{"compound": "gaseous WF(NH2)", "system": "name: amidofluorotungsten", "method": "ωB97M-V without VV10//ωB97X-D3(BJ)", "remark": "not checked against measurements; a ground state's spin is unsure", "α_iso (static, electronic) [Å^3]": 9.56}
{"compound": "F at the Σ3 (112)[1-10] symmetric tilt grain boundary in bcc Mo", "system": "one solute atom per 0.73 nm²", "method": "r2SCAN meta-GGA", "remark": "this method missed its lab check", "solute segregation energy to the lowest-energy site from a substitutional site in bulk Mo (negative if bound) [eV]": -0.98}
{"compound": "monoclinic HfO2", "system": "hafnium-site silicon (Si_Hf)", "method": "r²SCAN with HSE06 band edges", "remark": "the host's gap may be too narrow; the carriers probably lie mostly on the host's atoms", "trap level E_t − E_v (0/1−) [eV]": 4.47, "trap depth E_c − E_t (0/1−) [eV]": 1.21}
{"compound": "reaction Ru(hfac)* + H* → Ru* + Hhfac* on Ru(0001)", "system": "Hhfac: hexafluoroacetylacetone (enol), hfac: hexafluoroacetylacetonate", "method": "harmonic transition-state theory on optB88-vdW//rev-vdW-DF2", "remark": "the same calculation in rev-vdW-DF2 missed its lab check on barriers; the saddle is only one stage's, and another may be higher; the barrier may be far too high, as the path may not begin at the reactant's lowest pose; DFT didn't follow the whole path", "log10 of the forward rate constant in site⁻¹ s⁻¹ at 200 °C and unit coverages": -4.7, "log10 of the forward rate constant in site⁻¹ s⁻¹ at 300 °C and unit coverages": -1.5, "log10 of the forward rate constant in site⁻¹ s⁻¹ at 400 °C and unit coverages": 0.8, "lg(k_rev/s⁻¹) at 300 °C, site-normalised, unit coverages": 2.2}
{"compound": "a-SiO2 with a surface OH coverage of 4.1 per nm²", "system": "MoO2Cl2 adsorbed on a full inhibitor layer of bis(dimethylamino)dimethylsilane (bound by SiMe2(NMe2)2 + H* → SiC4H12N* + C2H7N; 2.1 per nm²), less one molecule per cell,, 1.45 nm² cell, gas at 10 Pa", "method": "transition-state theory on rev-vdW-DF2//r²SCAN+rVV10", "remark": "not checked against measurements; a better pose may have been missed; one patch of a glass that a learned potential made; the reference layer relaxed to a lower form; the slab has a lower form; with estimated vibrations", "log10 of the equilibrium fractional coverage by the intact molecule at 400 °C, ignoring reactions": -9.6}
{"compound": "Si(001)-2×1 with H background coverage around the reaction site and one Ge surface atom at the nearest like site not bonded to that site", "system": "reaction Si2H6(g) → SiH3* + SiH3* (dissociative adsorption) at the two atoms of one dimer (bare Si and bare Si), 2.36 nm² cell", "method": "transition-state theory on HSE06-D3(BJ)//r²SCAN+rVV10 with a ωB97M-V cluster correction", "remark": "r2SCAN+rVV10 missed its lab check on barriers", "log10 of the reaction rate per free site in s⁻¹ from the gas at 1 Torr and 400 °C": 2.0, "log10 of the reaction rate per free site in s⁻¹ from the gas at 1 Torr and 600 °C": 1.9, "log10 of the reaction rate per free site in s⁻¹ from the gas at 1 Torr and 800 °C": 2.0, "log10 of the reaction rate per free site in s⁻¹ from the gas at 1 Torr and 1000 °C": 2.0, "base-10 logarithm of the rate constant (s⁻¹) at 400 °C, with the adsorbed state as the initial state": 8.9, "base-10 logarithm of the rate constant (s⁻¹) at 600 °C, with the adsorbed state as the initial state": 9.6}
{"compound": "amorphous InGaZnO4 surface at a coverage of 6.9 OH per nm²", "system": "C atom (in C10H14InO4; bonded to O and 2 C; one of 4 alike) of the adsorbed product of the step O-H* + In(acac)3 → O-In(acac)2* + Hacac, coverage 0.86 per nm²", "method": "PBEsol ΔSCF on r²SCAN+rVV10 geometries", "remark": "not checked against measurements; one small patch, and a learned potential made the glass; the surface is metastable, as it has a lower form; the product may have lower forms; less sure, as electrons probably drifted into a level that the hole pulls down", "core-level C 1s binding-energy shift (relative to C bonded to O and 2 C in gaseous In(acac)3) [eV]": -0.32}
{"compound": "(0001)-oriented 4H-SiC whose topmost Si atoms each carry one chemisorbed H", "system": "reaction RuO4 → RuO3(H)* + O(H)* (in which its Ru-O bond parts, with what it took from the surface in brackets), 0.98 nm² cell", "method": "HSE06-D3(BJ)//r²SCAN+rVV10 with a ωB97M-V cluster correction", "remark": "r2SCAN+rVV10 missed its lab check on barriers; on the hexagonally stacked one of this polytype's two terraces", "transition-state level, with the zero of energy at the separated reactants [eV]": 0.25, "max ΔE‡ from a minimum on the path [eV]": 2.03}
{"compound": "aqueous-phase [GeCl3(OH)]", "system": "tetrahedral, singlet", "method": "B3LYP-D4/C-PCM with no outer waters", "highest ν_harm [cm^-1]": 3733}
{"compound": "tetragonal O3PbTi", "system": "lead-site zinc (Zn_Pb)", "method": "r2SCAN meta-GGA", "number of unpaired electrons per defect of charge +1": 1, "number of unpaired electrons per defect of charge 0": 0.0}
{"compound": "Ruddlesden-Popper Sr2TiO4 with 2 Al for Ti and 1 O vacancy in 4 formula units", "system": "lowest arrangement found, stress-free, space group Cmmm, the ideal Ruddlesden-Popper cell's axes a ≤ b", "method": "PBEsol on r²SCAN+rVV10 geometries", "remark": "not checked against measurements", "⟨Z*_aa⟩ of Sr [e]": 2.33, "average Born effective charge of Sr along the b axis [e]": 2.45, "mean strontium Born dynamical charge along c [e]": 2.57, "⟨Z*_aa⟩ of Al [e]": 3.17, "average Born effective charge of Al along the b axis [e]": 2.09, "mean aluminum Born dynamical charge along c [e]": 3.12}
{"compound": "β-Si3N4(0001) with 6.0 NH2 and 6.0 NH per nm²", "system": "etch step (*N)2(*NH)SiH + HF(g) → (*N)2(*NH)SiF + H2(g) (HF replacing H), 1.50 nm² cell", "method": "transition-state theory on RPBE//r²SCAN+rVV10", "remark": "r2SCAN+rVV10 missed its lab check on barriers", "log10 of the reaction rate per free site in s⁻¹ from the gas phase at 1 Torr and 25 °C": -19.3, "log10 of the reaction rate per free site in s⁻¹ from the gas phase at 1 Torr and 250 °C": -9.8, "log10 of the reaction rate per free site in s⁻¹ from the gas phase at 1 Torr and 600 °C": -4.6, "log10 of the forward rate constant (s⁻¹) at 25 °C, starting from the adsorbed reactant": -12.9, "log10 of the forward rate constant (s⁻¹) at 250 °C, starting from the adsorbed reactant": -1.8}
{"compound": "fully strained (unrelaxed in-plane) epitaxial Pt layer on Pd(100)", "method": "rev-vdW-DF2", "remark": "the same calculation in r2SCAN+rVV10 missed its lab check on wetting", "layer 1 addition energy per atom, relative to the equilibrium bulk metal (negative: wets) [eV]": 0.11, "differential formation energy per atom of monolayer 2 (reference: unstrained bulk metal) [eV]": 0.01, "differential formation energy per atom of monolayer 3 (reference: unstrained bulk metal) [eV]": -0.01, "surface energy change Δγ at 1 ML, with the film metal referenced to its bulk [J/m^2]": 0.22, "energy per atom to bury the first monolayer beneath the top substrate layer [eV]": -0.16}
{"compound": "one Pt atom adsorbed on O-covered TiN(111) (1 ML O at the positions of the next N plane)", "method": "transition-state theory on RPBE with r²SCAN+rVV10's prefactor", "remark": "the same calculation in r2SCAN+rVV10 missed its lab check on barriers; the adatom is metastable, as it's lower once it enters or rearranges the surface; an idealized termination", "hopping rate per path in the easiest direction at 25 °C [s⁻¹]": 2.5e+07, "hopping rate per path in the easiest direction at 100 °C [s⁻¹]": 3.3e+08, "hopping rate per path in the easiest direction at 250 °C [s⁻¹]": 6.2e+09, "hopping rate per path in the easiest direction at 400 °C [s⁻¹]": 3.2e+10}
{"compound": "the reaction W(CH3)4* → W(CH3)3* + CH3* on Si-terminated tetragonal WSi2(112)", "method": "r²SCAN+rVV10//rev-vdW-DF2", "remark": "the same calculation in rev-vdW-DF2 missed its lab check; no saddle, as the path falls straight to the products", "ΔE_max of the proposed path vs. adsorbed reactant [eV]": 0.09}
{"compound": "Mo2N (molybdenum nitride)", "space_group": "I4_1/amd, No. 141", "system": "randomly distributed Cl_N substitutional defects, 12.0 per 100 lattice sites, or 36% of the N sites", "method": "LDA on PBEsol geometries", "remark": "the perfect host distorts too; even the perfect host changes shape in PBEsol, so it may not keep this structure; the lattice partly rebuilt itself on relaxing; a cell changed shape, which a film might not allow; not fully relaxed", "electronic density of states at the Fermi energy, N(E_F) [states/(eV atom)]": 0.62}
{"compound": "OH-terminated wz-CoO(0001), 5.7 bridge-bonded OH per nm², a model for cobalt's native oxide", "system": "tetrakis(dimethylamido)hafnium adsorbed on a full inhibitor layer of aniline (bound by aniline + OH* → C6H6N* + H2O; 3.6 per nm²), less one molecule per cell,, 1.40 nm² cell", "method": "transition-state theory on optB88-vdW//r²SCAN+rVV10", "remark": "not checked against measurements; this method nearly closes the oxide's gap; with estimated vibrations", "Arrhenius E_a for molecular desorption at 250 °C [eV]": 1.12, "log10 of the molecular desorption rate constant in s⁻¹ at 150 °C": 5.7, "log10 of the molecular desorption rate constant in s⁻¹ at 250 °C": 8.3, "log10 of the molecular desorption rate constant in s⁻¹ at 350 °C": 10.0}
{"compound": "clean W(110) surface", "system": "reaction C5H7O2* + NH3 → Hacac + NH2* at a full inhibitor layer of acetylacetone (enol) (bound by Hacac → C5H7O2* + ½ H2; 2.7 per nm²), 1.48 nm² cell, gas at 10 Pa", "method": "transition-state theory on r²SCAN+rVV10", "remark": "this method missed its lab check on layers' densities and losses", "Arrhenius activation energy of the surface reaction starting from the adsorbed state at 250 °C [eV]": 0.80, "log10 of the pre-exponential factor for the reaction from the adsorbed state in s⁻¹ at 250 °C": 12.8, "log10[k(250 °C)/s⁻¹] for the adsorbed precursor state reacting": 5.1, "log10(k_rev/s⁻¹) at 250 °C": 10.5, "Arrhenius-form activation energy for release of the gaseous product from the surface at 250 °C [eV]": 1.77, "log10 of the prefactor of desorption of the gaseous product in s⁻¹ at 250 °C": 20.1}
{"compound": "diamond cubic Si", "space_group": "Fd-3m", "system": "interstitial Au, net spin 1 μB at charge 0 and 0 μB at charge -1, in a metastable form at charge 0", "method": "HISS", "remark": "one charge is never the lowest (negative U); such values missed their lab check", "energy released on relaxing charge state 0 from the equilibrium geometry of charge state -1 to its own [eV]": 0.53}
{"compound": "a-Al2O3 with a surface OH coverage of 7.2 per nm²", "system": "GeH4 adsorbed, 1.11 nm² cell", "method": "transition-state theory on rev-vdW-DF2//r²SCAN+rVV10", "remark": "not checked against measurements; includes a surface proton's move; one patch of a glass that a learned potential made; the slab has a lower form", "Arrhenius E_a for molecular desorption at 250 °C [eV]": 0.20, "log10 of the molecular desorption rate constant in s⁻¹ at 150 °C": 12.1, "log10 of the molecular desorption rate constant in s⁻¹ at 250 °C": 12.6, "log10 of the molecular desorption rate constant in s⁻¹ at 350 °C": 12.8, "log10 of the molecular desorption rate constant in s⁻¹ at 450 °C": 13.0}
{"compound": "free pair of neutral gallium and hafnium atoms", "system": "lowest electronic state found, relative to the separate atoms", "method": "scalar-relativistic CCSD(T)", "remark": "not checked against measurements; lacks spin-orbit coupling, which matters here", "E_int at R = 1 Å [eV]": 166.8, "E_int at R = 1.1 Å [eV]": 106.0, "E_int at R = 1.2 Å [eV]": 68.15, "E_int at R = 1.3 Å [eV]": 44.05, "E_int at R = 1.4 Å [eV]": 28.69, "E_int at R = 1.5 Å [eV]": 18.74}
{"compound": "O-vacancy complex with 2 N in place of 2 neighboring O, near the interface between amorphous SiO2 and the amorphous InGaZnO4 beneath it", "system": "1.2 Å into the amorphous InGaZnO4 from interface 2", "method": "HISS", "remark": "one site in one model; a metastable level in HSE06; the glass itself may hold the carrier; the same calculation in HSE06 missed its lab check", "-1/-2 trap level above the valence band edge of amorphous InGaZnO4 [eV]": 2.95}
{"compound": "the (102)[010] symmetric tilt grain boundary in rutile SnO2", "method": "r2SCAN meta-GGA", "remark": "not checked against measurements", "reversible work of separation into plain, relaxed crystal faces [J/m^2]": 3.46, "work of cohesion of the perfect crystal across the grain-boundary planes [J/m^2]": 4.93}
{"compound": "gas-phase dissociative ionization e⁻ + SiCpH → SiCp + H⁺ + 2 e⁻", "method": "CCSD(T)//ωB97X-D3(BJ)", "remark": "not checked against measurements", "minimum energy thermochemically required for the reaction at 0 K [eV]": 16.72}